Simulation summary

Task: estimate the DFT-r2SCAN result for Pb2ZrTiO6 in P4mm.
Answer: computed largest spacing between adjacent energy levels near the Fermi level 2.799 eV and computed occupied-unoccupied gap 2.799 eV